monoclinic CaMg₇Ni₂O₁₀ (space group C2/m) by r2SCAN => electron effective mass in the lightest direction 1.97 m₀, largest principal value of the conduction-band effective mass tensor 27.5 m₀, vertical energy gap from the conduction band edge to the next band up 0.02 eV, smallest splitting between the lowest and next conduction bands near the conduction band minimum 0.00 eV, energy of the lowest opposite-spin conduction state above the conduction band minimum 0.00 eV, hole effective mass in the lightest direction 11.27 m₀
Na2MoO4 (space group Fd-3m) by G0W0@r²SCAN, before the exciton => calculated fundamental gap from G0W0 without electron–hole interaction 7.48 eV